| compound | system | method | remark | energy relative to the wurtzite phase [meV per formula unit] |
|---|---|---|---|---|
| halite-structured Al₀.₇₅Sc₀.₂₅N with a cation-site Ca occupancy of 6.25% and compensating nitrogen vacancies making up 2.08% of the N sublattice | stress-free, one quasi-random Al33Sc12Ca3N47 cell | DFT (LDA) | the same calculation in r2SCAN+rVV10 missed its lab check | 48.6 |
| Al₀.₈₃Sc₀.₁₇N, layered hexagonal, buckling suppressed by constraint, La dopant on 2.08% of cation sites | stress-free, one quasi-random Al39Sc8LaN48 cell | HSE06 on r2SCAN+rVV10 geometries | not checked against measurements | 166.0 |
| zinc blende GaN with Sc on 25% of the cation sites | stress-free, one quasi-random Ga36Sc12N48 cell | r2SCAN+rVV10 | not checked against measurements | 15.5 |
| layered hexagonal (held flat) Al0.75Sc0.25N with Y on 4.17% of the cation sites | stress-free, one quasi-random Al34Sc12Y2N48 cell | DFT-r2SCAN | not checked against measurements | 140.1 |
| Al₀.₈₃Sc₀.₁₇N, layered hexagonal, buckling suppressed by constraint, Y dopant on 8.33% of cation sites | stress-free, one quasi-random Al36Sc8Y4N48 cell | HSE06 on r2SCAN+rVV10 geometries | not checked against measurements | 148.6 |
| zinc blende AlN with Ca on 16.7% of the cation sites and Si on 16.7% of the cation sites | stress-free, one quasi-random Al32Ca8Si8N48 cell | DFT-r2SCAN | not checked against measurements | 64.4 |
| Ga₀.₇₅Sc₀.₂₅N, layered hexagonal, buckling suppressed by constraint, In dopant on 4.17% of cation sites | stress-free, one quasi-random Ga34Sc12In2N48 cell | HSE06 on r2SCAN+rVV10 geometries | not checked against measurements | 275.0 |
| zinc-blende-type Al₀.₆₇Sc₀.₃₃N alloyed with Y at a cation fraction of 16.7% | stress-free, one quasi-random Al24Sc16Y8N48 cell | DFT-r2SCAN | not checked against measurements | 153.8 |
| zinc-blende-type AlN alloyed with Er at a cation fraction of 16.7% | stress-free, one quasi-random Al40Er8N48 cell | DFT (LDA) | not checked against measurements | 74.5 |
| B1-phase GaN with Sc occupying 37.5% of cation sites | stress-free, one quasi-random Ga30Sc18N48 cell | DFT-r2SCAN | the same calculation in r2SCAN+rVV10 missed its lab check | 352.5 |
| Zn-Hf codoped zincblende AlN with 25% and 25% of the cations replaced, respectively | stress-free, one quasi-random Al24Zn12Hf12N48 cell | HSE06 on r2SCAN+rVV10 geometries | not checked against measurements | 60.9 |
| layered hexagonal (held flat) ZnO with Li on 4.17% of the cation sites and Ga on 4.17% of the cation sites | stress-free, one quasi-random Zn44Li2Ga2O48 cell | DFT-r2SCAN | not checked against measurements | 107.5 |